Computed values

amorphous SiO2 with 4.1 OH per nm², band of the N-C stretch of CH2 bonded to C and N (mixed with the N-C stretch of CH3 bonded to N; one mode per cell) at the reacting site after the step (O)2Hf(NEtMe)2* + H2O → (O)2Hf(NEtMe)(OH)* + HNEtMe (earlier: Hf(NEtMe)4 binds at O-H and loses NEtMe as HNEtMe, then the grafted group loses NEtMe as HNEtMe to another O-H), 1.5 nm² cell / rev-vdW-DF2 (remark: one small patch, and a learned potential made the glass; the product may have lower forms) / mean length of the bonds involved in the stretch 1.470 Å
H-terminated Si(110) (apart from the reaction site), band of the Si-H stretch of SiH bonded to three Si (one mode per cell) beside the reacting site before the step SnH4(g) → SnH3* + H* (at two bonded surface atoms (bare Si and bare Si)), cell area 1.3 nm² / r2SCAN+rVV10 / mean length of the bonds involved in the stretch 1.496 Å / bond-projected interatomic force constant in Cartesian coordinates 15.7 eV/Å²
amorphous HfO2 slab bearing 6.7 OH per square nanometer of surface, band of the symmetric Mo-O stretch of O bonded to Hf and Mo (mixed with the bend of OH bonded to two Hf; 2 modes per cell) at the reacting site after the step O-H* + MoO2Cl2 → O-MoO2Cl* + HCl, cell area 1.2 nm² / PBEsol (remark: one small patch, and a learned potential made the glass; the product may have lower forms) / mean length of the bonds involved in the stretch 1.788 Å
β-Si3N4(0001) covered with NH2 (6.0 nm⁻²) and NH (6.0 nm⁻²), band of the symmetric N-H stretch of weakly hydrogen-bonded NH2 bonded to Si (one mode per cell) at the reacting site after the step N-H* + Si(nPr)(OMe)3 → N-Si(nPr)(OMe)2* + MeOH, cell area 1.5 nm² / PBEsol (remark: the product may have lower forms) / mean length of the bonds involved in the stretch 1.023 Å
amorphous InGaZnO4 with 6.9 OH per nm², band of the antisymmetric Si-O stretch of O bonded to C and Si (mixed with the O-C stretch of CH2 bonded to C and O; skeletal bend at Si bonded to four O; one mode per cell) at the reacting site after the step O-H* + Si(OEt)4 → O-Si(OEt)3* + EtOH, 1.2 nm² cell / PBEsol (remark: one small patch, and a learned potential made the glass; the product may have lower forms) / mean length of the bonds involved in the stretch 1.657 Å